{"formula": "Ir(111), with a quarter layer of O in fcc hollows (2×2)", "case": "surface Ir atom (bonded to 9 Ir, and to N of the adsorbate; 1.1 Å below the adsorbate-free surface's top heavy atom) beside reacted SiH3(NMe2) (split into C2H7NSi (on Ir and O), H (on Ir) and OH (with O from the slab, with no bond to the surface)), coverage 0.98 per nm²", "xc": "PBEsol ΔSCF on r²SCAN+rVV10 geometries", "remark": "its lab check passed, but had no case like this; other products may be lower", "core-level Ir 4f7/2 binding energy (from the Fermi level, calibrated to one measured line) [eV]": 60.76, "core-level Ir 4f7/2 binding-energy shift (relative to the substrate's own line) [eV]": -0.05}